PBE0-D3(BJ)//ωB97X-D3(BJ) predicts that the gas-phase dissociative electron attachment e⁻ + IrMe2 → IrMe⁻ + CH3 (remark: not checked against measurements) has a thermochemical threshold energy at 0 K of 1.61 eV. B2GP-PLYP-D3(BJ)//ωB97X-D3(BJ) gives the gas-phase ion-pair dissociation e⁻ + RuOBr₂ → RuOBr⁺ + Br⁻ + e⁻ (remark: not checked against measurements; a ground state's spin is unsure) a thermochemical threshold energy at 0 K of 8.77 eV. B2GP-PLYP-D3(BJ)//ωB97X-D3(BJ) gives dissociative electron attachment to gas-phase InHBr yielding Br⁻ and InH (remark: not checked against measurements) a thermochemical threshold energy at 0 K of -1.04 eV. CCSD(T)//ωB97X-D3(BJ) predicts that the gas-phase ion-pair formation e⁻ + InMe(OSiH3) → In(OSiH3)⁺ + CH3⁻ + e⁻ (remark: not checked against measurements) has a thermochemical threshold energy at 0 K of 9.81 eV.